Compound & Symmetry & Method & Reflectivity at 58.4 nm (TDDFT) [%] & Reflectivity at 30.4 nm (TDDFT) [%] & Attenuation length at a wavelength of 58.4 nm from time-dependent DFT [nm] & Attenuation length at a wavelength of 30.4 nm from time-dependent DFT [nm] \\
\hline
LaRh$_3$B & Pm$\bar{3}$m & r2SCAN meta-GGA & 16.4 & 2.11 & 5.4 & 15.6 \\